Computed values

[Stillinger-Weber (force field)] Hg2Zn5S6Te in R3m: cell volume per atom = 22.6 Å³ per atom